Calculated properties

Compound, System, Functional, Remark, net W GPC at 200 °C [atoms/nm²], net W GPC at 300 °C [atoms/nm²]
"thermal atomic layer deposition of W on W(110) from WOCl4 and SiH4, with WOCl4 dosed first", "doses: 10 Pa for 2 s then 100 Pa for 10 s, with 5 s purges", a mean-field microkinetic model on RPBE//rev-vdW-DF2 (worse than guessing on published processes), "this model missed its lab check; some by-products' volatility is assumed; no growth of W; that may be false, as this functional puts deposition too far uphill", 0.00, 0.045